Relaxed structures from a DFT study of a Ga vacancy near the interface of pseudomorphic Al0.25Ga0.75N on GaN(0001)

They can include metastable forms and reference structures, such as a clean host or a free molecule. Learned potentials proposed many of the starting structures, and made any amorphous part.

A periodic cell (Al40Ga279N320, charge +3), relaxed in HSE06:
639
Lattice="12.7344 11.0283 0 -12.7344 11.0283 0 0 0 25.7721" pbc="T T T"
N -4.792 4.602 0.707
N -1.613 4.611 0.703
N 1.599 4.602 0.718
N 4.764 4.588 0.727
N 6.358 7.349 0.671
N -6.377 7.36 0.669
N -3.195 7.365 0.708
N -0.005 7.357 0.666
N 3.182 7.358 0.714
N -11.144 10.102 0.712
N -7.974 10.116 0.734
N -4.782 10.116 0.713
N -1.599 10.114 0.71
N 1.588 10.113 0.709
N 4.768 10.112 0.71
N 7.952 10.108 0.712
N 11.136 10.094 0.718
N -9.547 12.871 0.668
N -6.381 12.868 0.727
N -3.192 12.872 0.671
N -0.007 12.875 0.711
N 3.173 12.873 0.665
N 6.352 12.876 0.709
N 9.522 12.875 0.66
N -4.787 15.621 0.716
N -1.595 15.63 0.716
N 1.582 15.632 0.714
N 4.766 15.632 0.712
N -3.191 18.38 0.716
N -0.004 18.395 0.682
N 3.176 18.396 0.726
N -0.015 1.847 0.765
Ga -3.207 3.683 1.313
Ga -0.013 3.735 1.275
Ga 3.183 3.663 1.345
Ga -4.791 6.446 1.323
Ga 4.774 6.434 1.333
Ga -1.601 6.46 1.319
Ga 1.586 6.455 1.323
Ga -6.369 9.19 1.331
Ga -3.19 9.203 1.338
Ga -0.006 9.196 1.325
Ga 3.177 9.198 1.338
Ga 6.354 9.182 1.327
Ga 9.532 9.179 1.337
Ga -11.109 11.933 1.26
Ga 7.932 11.948 1.32
Ga 11.079 11.93 1.26
Ga -4.775 11.956 1.335
Ga -1.602 11.957 1.329
Ga 1.587 11.956 1.328
Ga 4.754 11.954 1.324
Ga -3.187 14.703 1.333
Ga -0.006 14.709 1.344
Ga 3.173 14.704 1.329
Ga 6.35 14.712 1.337
Ga -4.789 17.46 1.329
Ga -1.59 17.467 1.334
Ga 1.583 17.467 1.337
Ga 4.772 17.471 1.333
Ga 0.006 20.217 1.345
Ga -9.556 9.194 1.367
Ga -7.967 11.953 1.354
Ga -6.371 14.704 1.35
N 3.159 3.631 3.339
N -3.199 3.68 3.284
N -0.02 3.709 3.293
N -4.785 6.441 3.287
N -1.599 6.444 3.287
N 1.583 6.433 3.292
N 4.765 6.414 3.3
N -9.58 9.227 3.348
N -6.371 9.195 3.293
N -3.188 9.2 3.296
N -0.005 9.191 3.289
N 3.177 9.19 3.296
N 6.357 9.18 3.292
N 9.544 9.193 3.301
N 4.76 11.95 3.287
N 7.941 11.948 3.288
N 11.097 11.945 3.284
N -11.16 11.959 3.269
N -8.005 11.957 3.34
N -4.79 11.957 3.299
N -1.602 11.956 3.291
N 1.584 11.953 3.289
N -6.38 14.701 3.309
N -3.187 14.712 3.296
N -0.005 14.714 3.301
N 3.174 14.711 3.291
N 6.353 14.713 3.296
N -4.784 17.46 3.293
N -1.581 17.483 3.301
N 1.585 17.479 3.301
N 4.763 17.481 3.298
N 0.023 20.259 3.339
Ga -0.032 1.852 3.444
Ga -4.799 4.609 3.918
Ga -1.63 4.62 3.896
Ga 1.595 4.609 3.905
Ga 4.764 4.577 3.937
Ga 6.357 7.341 3.927
Ga -6.374 7.359 3.929
Ga -3.199 7.368 3.914
Ga -0.006 7.364 3.92
Ga 3.184 7.357 3.916
Ga -7.948 10.106 3.94
Ga -4.777 10.118 3.926
Ga -1.594 10.119 3.922
Ga 1.587 10.117 3.922
Ga 4.767 10.113 3.92
Ga 7.94 10.105 3.917
Ga 11.13 10.098 3.905
Ga -6.382 12.866 3.937
Ga -3.19 12.874 3.93
Ga -0.008 12.873 3.924
Ga 3.17 12.874 3.926
Ga 6.34 12.874 3.913
Ga 9.507 12.883 3.9
Ga -4.781 15.621 3.927
Ga -1.593 15.634 3.927
Ga 1.585 15.633 3.928
Ga 4.758 15.637 3.924
Ga -3.191 18.372 3.918
Ga 0.008 18.399 3.941
Ga 3.173 18.395 3.937
Ga -11.14 10.177 3.981
Ga -9.608 12.828 3.985
N 4.711 4.514 5.898
N -4.782 4.595 5.879
N -1.621 4.595 5.865
N 1.59 4.579 5.869
N -6.366 7.348 5.885
N 0 7.344 5.883
N 3.193 7.348 5.876
N 6.351 7.325 5.886
N -3.198 7.361 5.876
N -7.914 10.085 5.891
N -4.766 10.116 5.884
N -1.587 10.114 5.881
N 1.594 10.11 5.881
N 4.776 10.111 5.88
N 7.955 10.106 5.882
N 11.151 10.116 5.869
N -6.418 12.851 5.896
N -3.194 12.877 5.887
N -0.005 12.877 5.883
N 3.173 12.877 5.883
N 6.345 12.879 5.874
N 9.529 12.884 5.866
N -4.795 15.612 5.886
N 4.762 15.643 5.882
N -1.587 15.654 5.886
N 1.586 15.652 5.886
N -3.185 18.37 5.878
N 3.169 18.436 5.896
N 0.033 18.478 5.9
N -11.036 10.432 6.057
N -9.775 12.612 6.058
Ga -3.218 3.691 6.538
Ga -4.783 6.434 6.524
Ga 4.761 6.394 6.523
Ga -1.621 6.494 6.524
Ga 1.615 6.483 6.524
Ga 9.513 9.141 6.525
Ga -6.329 9.174 6.533
Ga -3.178 9.207 6.523
Ga 0.003 9.205 6.521
Ga 3.186 9.198 6.52
Ga 6.348 9.171 6.52
Ga 4.753 11.949 6.52
Ga 7.881 11.938 6.522
Ga -4.782 11.951 6.525
Ga -1.595 11.956 6.521
Ga 1.584 11.953 6.52
Ga -6.38 14.686 6.532
Ga -3.181 14.716 6.522
Ga 0 14.715 6.522
Ga 3.173 14.715 6.522
Ga 6.346 14.718 6.521
Ga -4.784 17.443 6.523
Ga -1.571 17.49 6.524
Ga 1.597 17.484 6.533
Ga 4.769 17.478 6.525
Ga 3.12 3.599 6.562
Ga -0.016 4.037 6.626
Ga -9.487 9.227 6.566
Ga 10.817 11.777 6.626
N -11.003 11.867 6.581
Ga -7.955 11.876 6.566
Ga 0.033 20.312 6.562
N -11.045 11.891 8.132
N -3.182 3.672 8.475
N 0.008 3.67 8.458
N 3.182 3.654 8.482
N -4.764 6.425 8.475
N -1.584 6.418 8.469
N 1.596 6.418 8.468
N 4.774 6.417 8.472
N -9.505 9.17 8.497
N -6.34 9.178 8.482
N -3.169 9.184 8.477
N 0.007 9.182 8.472
N 3.187 9.183 8.474
N 6.37 9.184 8.47
N 9.561 9.194 8.47
N -7.916 11.92 8.494
N -4.761 11.943 8.476
N -1.585 11.946 8.473
N 1.594 11.944 8.473
N 4.778 11.943 8.472
N 7.968 11.945 8.467
N 11.149 11.941 8.456
N -6.362 14.697 8.482
N -3.177 14.709 8.474
N 0.004 14.707 8.477
N 3.186 14.704 8.475
N 6.37 14.7 8.474
N -4.77 17.46 8.473
N -1.581 17.473 8.473
N 1.601 17.465 8.48
N 4.787 17.455 8.476
N 0.017 20.233 8.483
Ga 0.055 1.804 8.988
Ga -4.786 4.598 9.125
Ga -1.62 4.6 9.145
Ga 1.627 4.603 9.145
Ga 4.79 4.588 9.122
Ga -6.356 7.343 9.123
Ga 6.369 7.345 9.114
Ga -3.182 7.352 9.124
Ga 0.005 7.354 9.119
Ga 3.194 7.351 9.121
Ga -11.095 10.079 9.063
Ga -7.914 10.087 9.147
Ga -4.756 10.108 9.125
Ga -1.581 10.111 9.119
Ga 1.596 10.11 9.117
Ga 4.778 10.107 9.117
Ga 7.954 10.102 9.12
Ga 11.152 10.076 9.145
Ga -9.499 12.84 9.061
Ga -6.335 12.862 9.132
Ga -3.17 12.868 9.115
Ga 0.005 12.866 9.117
Ga 3.183 12.865 9.115
Ga 6.36 12.864 9.121
Ga 9.53 12.883 9.142
Ga -4.766 15.622 9.12
Ga -1.586 15.626 9.116
Ga 1.596 15.62 9.12
Ga 4.774 15.618 9.12
Ga -3.18 18.369 9.122
Ga 0.012 18.372 9.12
Ga 3.201 18.356 9.132
N 0.037 1.813 10.954
N -11.129 10.124 11.012
N -9.554 12.846 11.007
N -4.766 4.59 11.071
N -1.585 4.584 11.07
N 1.6 4.589 11.068
N 4.776 4.587 11.067
N -6.358 7.345 11.07
N -3.174 7.341 11.071
N 0.006 7.344 11.062
N 3.187 7.342 11.068
N 6.369 7.346 11.061
N -7.939 10.101 11.083
N -4.766 10.107 11.075
N -1.581 10.107 11.07
N 1.595 10.106 11.068
N 4.783 10.107 11.067
N 7.963 10.107 11.066
N 11.152 10.108 11.068
N -6.359 12.86 11.076
N -3.177 12.866 11.065
N 0.005 12.863 11.069
N 3.189 12.864 11.063
N 6.376 12.859 11.069
N 9.564 12.861 11.065
N -4.768 15.623 11.07
N -1.588 15.628 11.068
N 1.599 15.624 11.07
N 4.779 15.621 11.071
N -3.178 18.379 11.068
N 0.009 18.384 11.062
N 3.191 18.373 11.076
Ga -3.183 3.671 11.725
Ga 0.012 3.653 11.677
Ga 3.193 3.657 11.702
Ga -4.77 6.43 11.721
Ga -1.581 6.433 11.721
Ga 1.595 6.435 11.721
Ga 4.781 6.428 11.716
Ga -9.54 9.187 11.695
Ga -6.349 9.179 11.726
Ga -3.172 9.187 11.707
Ga 0.007 9.187 11.716
Ga 3.188 9.188 11.703
Ga 6.368 9.182 11.714
Ga 9.551 9.185 11.709
Ga -11.127 11.941 11.697
Ga -7.951 11.942 11.706
Ga -4.761 11.945 11.72
Ga -1.587 11.947 11.715
Ga 1.598 11.947 11.714
Ga 4.776 11.945 11.715
Ga 7.963 11.941 11.72
Ga 11.165 11.948 11.689
Ga -6.358 14.702 11.707
Ga -3.176 14.701 11.715
Ga 0.004 14.703 11.703
Ga 3.187 14.699 11.716
Ga 6.369 14.7 11.707
Ga -4.774 17.46 11.715
Ga -1.584 17.462 11.716
Ga 1.596 17.457 11.719
Ga 4.786 17.457 11.722
Ga 0.019 20.216 11.702
N 0.005 3.66 13.619
N -9.55 9.191 13.636
N -3.177 9.185 13.649
N 3.188 9.185 13.645
N 9.557 9.191 13.646
N -11.109 11.963 13.646
N 11.128 11.967 13.643
N -6.363 14.702 13.647
N 0.003 14.703 13.646
N 6.372 14.701 13.648
N -3.178 3.637 13.67
N 3.187 3.63 13.654
N -4.799 6.446 13.673
N -1.555 6.443 13.67
N 1.565 6.443 13.669
N 4.808 6.445 13.668
N 0.005 9.15 13.67
N -6.361 9.152 13.676
N 6.372 9.152 13.668
N -7.989 11.964 13.659
N -4.741 11.962 13.673
N -1.618 11.962 13.671
N 1.626 11.962 13.669
N 4.751 11.962 13.669
N 7.997 11.962 13.669
N -3.179 14.669 13.67
N 3.187 14.668 13.671
N -4.801 17.478 13.669
N -1.557 17.481 13.669
N 1.566 17.478 13.671
N 4.81 17.477 13.674
N 0.011 20.187 13.654
Ga 0.008 1.835 14.29
Ga -4.774 4.591 14.297
Ga -1.581 4.587 14.287
Ga 1.594 4.585 14.282
Ga 4.78 4.589 14.289
Al -6.362 7.349 14.283
Al 0.005 7.349 14.28
Al 6.371 7.349 14.277
Ga -3.178 7.35 14.296
Ga 3.188 7.351 14.293
Ga -11.135 10.107 14.29
Ga -7.957 10.106 14.288
Ga -4.766 10.106 14.296
Ga -1.588 10.107 14.293
Ga 1.598 10.106 14.292
Ga 4.777 10.105 14.292
Ga 7.964 10.105 14.294
Ga 11.15 10.109 14.283
Al -9.547 12.861 14.274
Ga -6.363 12.866 14.29
Al -3.178 12.865 14.279
Ga 0.004 12.867 14.292
Al 3.187 12.864 14.277
Ga 6.371 12.865 14.293
Al 9.559 12.861 14.272
Ga -4.772 15.621 14.293
Ga -1.586 15.622 14.292
Ga 1.593 15.62 14.293
Ga 4.779 15.619 14.294
Ga -3.179 18.38 14.293
Al 0.005 18.381 14.274
Ga 3.187 18.381 14.291
N 0.004 1.87 16.24
N -4.802 4.575 16.247
N -1.555 4.572 16.24
N 1.562 4.572 16.236
N 4.804 4.574 16.242
N 0.003 7.349 16.17
N -6.364 7.35 16.173
N -3.18 7.384 16.247
N 3.185 7.384 16.244
N 6.368 7.35 16.169
N -11.11 10.094 16.241
N -7.988 10.091 16.241
N -4.742 10.09 16.247
N -1.619 10.09 16.246
N 1.624 10.09 16.244
N 4.747 10.089 16.244
N 7.992 10.09 16.245
N 11.117 10.093 16.237
N -9.551 12.863 16.165
N -6.367 12.899 16.243
N -3.182 12.866 16.171
N 0.002 12.901 16.245
N 3.186 12.865 16.17
N 6.371 12.899 16.245
N 9.557 12.862 16.165
N -4.805 15.605 16.245
N -1.56 15.607 16.245
N 1.563 15.606 16.245
N 4.808 15.605 16.246
N -3.182 18.415 16.245
N 0.002 18.384 16.167
N 3.186 18.417 16.243
Ga -3.18 3.664 16.849
Al 0.003 3.673 16.847
Ga 3.184 3.665 16.85
Ga 1.586 6.433 16.849
Ga 4.784 6.435 16.85
Al -9.549 9.19 16.846
Al -3.181 9.189 16.848
Al 3.185 9.189 16.846
Al 9.554 9.19 16.845
Ga 1.6 11.951 16.85
Ga 7.969 11.95 16.85
Al -6.366 14.703 16.845
Al 0.001 14.704 16.847
Al 6.368 14.703 16.848
Ga 1.586 17.466 16.849
Ga -4.78 6.436 16.853
Ga -1.581 6.434 16.851
Ga -6.365 9.181 16.851
Ga 0.002 9.181 16.851
Ga 6.368 9.18 16.851
Ga -7.965 11.95 16.851
Ga 4.769 11.95 16.85
Ga 11.139 11.949 16.852
Ga -11.133 11.95 16.854
Ga -4.766 11.951 16.851
Ga -1.597 11.951 16.851
Ga -3.182 14.696 16.852
Ga 3.184 14.695 16.851
Ga -4.781 17.465 16.851
Ga -1.582 17.466 16.85
Ga 4.784 17.465 16.851
Ga 0.002 20.21 16.851
N 0 3.674 18.74
N -9.552 9.192 18.739
N -3.184 9.191 18.739
N 3.183 9.189 18.738
N 9.553 9.191 18.738
N -6.368 14.704 18.738
N -0.001 14.706 18.739
N 6.366 14.705 18.739
N -3.183 3.638 18.807
N 3.182 3.637 18.808
N -1.56 6.45 18.807
N 1.559 6.449 18.806
N -4.809 6.452 18.808
N 4.807 6.45 18.806
N -6.369 9.154 18.807
N 0 9.152 18.807
N 6.367 9.152 18.807
N -11.111 11.966 18.81
N -7.993 11.967 18.808
N -4.744 11.967 18.808
N -1.625 11.967 18.807
N 1.623 11.966 18.806
N 4.742 11.966 18.806
N 7.992 11.966 18.807
N 11.112 11.966 18.809
N -3.184 14.668 18.808
N 3.182 14.668 18.807
N -4.808 17.48 18.808
N -1.559 17.481 18.807
N 1.559 17.482 18.806
N 4.806 17.481 18.808
N 0 20.183 18.808
Ga -0.001 1.846 19.415
Ga -4.784 4.592 19.408
Ga -1.585 4.591 19.411
Ga 1.585 4.591 19.412
Ga 4.782 4.591 19.41
Al -6.369 7.354 19.41
Ga -3.185 7.361 19.409
Al 0 7.352 19.407
Ga 3.183 7.359 19.409
Al 6.367 7.351 19.409
Ga -11.136 10.106 19.413
Ga -7.966 10.106 19.41
Ga -4.77 10.107 19.41
Ga -1.599 10.107 19.409
Ga 1.598 10.106 19.409
Ga 4.768 10.105 19.409
Ga 7.965 10.104 19.408
Ga 11.135 10.105 19.412
Al -9.551 12.866 19.412
Ga -6.368 12.875 19.41
Al -3.184 12.867 19.41
Ga -0.001 12.875 19.409
Al 3.182 12.867 19.408
Ga 6.365 12.874 19.408
Al 9.55 12.866 19.41
Ga -4.783 15.619 19.411
Ga -1.586 15.62 19.41
Ga 1.584 15.621 19.41
Ga 4.78 15.621 19.41
Ga -3.184 18.388 19.41
Al 0 18.38 19.409
Ga 3.182 18.389 19.41
N -6.372 7.356 21.302
N -0.002 7.354 21.299
N 6.364 7.352 21.301
N -9.555 12.866 21.307
N -3.187 12.868 21.301
N 3.18 12.869 21.299
N 9.549 12.866 21.305
N -0.003 18.382 21.302
N -0.004 1.876 21.381
N -4.812 4.579 21.369
N -1.561 4.578 21.374
N 1.556 4.577 21.375
N 4.805 4.577 21.371
N -3.187 7.392 21.369
N 3.182 7.39 21.37
N -11.113 10.094 21.377
N -7.994 10.093 21.371
N -4.748 10.094 21.371
N -1.627 10.093 21.369
N 1.621 10.093 21.369
N 4.74 10.091 21.369
N 7.988 10.09 21.369
N 11.107 10.093 21.376
N -6.371 12.905 21.372
N -0.003 12.906 21.369
N 6.363 12.905 21.368
N -4.812 15.605 21.372
N -1.563 15.607 21.371
N 1.556 15.609 21.371
N 4.803 15.608 21.37
N -3.186 18.418 21.371
N 3.18 18.421 21.371
Ga -3.191 3.671 21.963
Al -0.003 3.679 21.975
Ga 3.183 3.67 21.967
Ga -4.787 6.441 21.966
Ga -1.588 6.444 21.964
Ga 1.582 6.442 21.967
Ga 4.78 6.438 21.97
Al -9.551 9.191 21.972
Ga -6.37 9.185 21.972
Al -3.187 9.195 21.969
Ga -0.003 9.186 21.966
Al 3.18 9.192 21.969
Ga 6.362 9.181 21.967
Al 9.545 9.189 21.97
Ga -11.138 11.953 21.974
Ga -7.966 11.951 21.97
Ga -4.771 11.955 21.971
Ga -1.602 11.955 21.968
Ga 1.595 11.954 21.967
Ga 4.762 11.953 21.966
Ga 7.958 11.951 21.964
Ga 11.131 11.952 21.972
Al -6.37 14.705 21.974
Ga -3.186 14.697 21.97
Al -0.003 14.707 21.971
Ga 3.179 14.698 21.968
Al 6.361 14.707 21.968
Ga -4.786 17.465 21.969
Ga -1.587 17.466 21.971
Ga 1.582 17.468 21.972
Ga 4.778 17.468 21.97
Ga -0.003 20.208 21.967
N -3.194 3.642 23.927
N 3.181 3.639 23.932
N -0.005 3.679 23.884
N -4.817 6.459 23.928
N -1.564 6.461 23.927
N 1.554 6.457 23.931
N 4.804 6.451 23.934
N -9.552 9.194 23.872
N -6.375 9.157 23.936
N -3.19 9.197 23.866
N -0.005 9.155 23.928
N 3.178 9.192 23.866
N 6.361 9.15 23.93
N 9.544 9.19 23.87
N -7.997 11.967 23.934
N -4.748 11.973 23.934
N -1.632 11.972 23.929
N 1.62 11.971 23.928
N 4.733 11.969 23.927
N 7.982 11.967 23.927
N 11.102 11.968 23.948
N -6.374 14.704 23.874
N -3.188 14.669 23.932
N -0.005 14.709 23.868
N 3.177 14.669 23.929
N 6.358 14.708 23.866
N -4.815 17.481 23.932
N -1.56 17.485 23.935
N 1.553 17.488 23.937
N 4.802 17.487 23.933
N -0.004 20.179 23.932
N -11.116 11.97 23.95
Ga -0.009 1.846 24.522
Ga -4.794 4.601 24.518
Ga -1.605 4.606 24.508
Ga 1.594 4.602 24.517
Ga 4.777 4.594 24.532
Al -6.375 7.358 24.536
Ga -3.193 7.367 24.52
Al -0.005 7.36 24.531
Ga 3.182 7.363 24.524
Al 6.362 7.352 24.536
Ga -11.141 10.097 24.516
Ga -7.968 10.111 24.537
Ga -4.776 10.113 24.526
Ga -1.601 10.113 24.523
Ga 1.591 10.112 24.522
Ga 4.765 10.11 24.522
Ga 7.953 10.107 24.521
Ga 11.133 10.095 24.518
Al -9.546 12.872 24.528
Ga -6.372 12.872 24.533
Al -3.188 12.87 24.538
Ga -0.006 12.875 24.525
Al 3.175 12.871 24.533
Ga 6.354 12.875 24.52
Al 9.531 12.872 24.521
Ga -4.784 15.621 24.527
Ga -1.592 15.623 24.528
Ga 1.582 15.624 24.527
Ga 4.77 15.626 24.524
Ga -3.19 18.381 24.526
Al -0.004 18.381 24.543
Ga 3.179 18.389 24.533
